DFT results

Formula & Space group & System & Method & Result \\
\hline
triclinic Ag$_2$CdSnSe$_3$S & P1 & - & HSE06 & theoretical least direct gap 1.15 eV; theoretical band gap with spin-orbit coupling 1.11 eV \\
orthorhombic Cd$_5$Te$_4$Se & Imm2 & - & r2SCAN+rVV10 & density 5.75 g/cm³; energy above competing phases 6 meV/atom; cohesive energy 2.49 eV/atom \\
monoclinic scandium phosphide (ScP$_5$) & P2$_1$/m & (100) facet, against: InP & band alignment (HSE06, as a correction to r2SCAN+rVV10) & barrier for electrons from InP by HSE06 -0.62 eV; barrier for holes from InP by HSE06 -0.10 eV; limiting barrier from InP by HSE06 -0.62 eV \\
LaPdO3 & Pnma & - & r2SCAN+rVV10 & shear modulus 33 GPa; Young's modulus 93 GPa \\
tetragonal copper zinc gallium sulfide (CuZnGaS$_3$) & I$\bar{4}$2d & - & r2SCAN+rVV10 & theoretical band gap 1.5 eV \\
rhombohedral potassium scandium oxide (KScO$_2$) & R$\bar{3}$m & - & r2SCAN+rVV10 & energy of formation -3.1 eV/atom \\
trigonal lithium osmium oxide (LiOs$_2$O$_6$) & P321 & (10$\bar{1}$0) facet, slab: large & learned potential, on a structure that it relaxed and DFT didn't & adsorption energy of H by a learned potential, on a structure that it relaxed and DFT didn't -1.01 eV; adsorption energy of S by a learned potential, on a structure that it relaxed and DFT didn't 0.18 eV; adsorption energy of H less that of S by a learned potential, on a structure that it relaxed and DFT didn't -1.19 eV \\
YPSe4 & P-1 & - & optB86b-vdW & volume 27 Å³/atom \\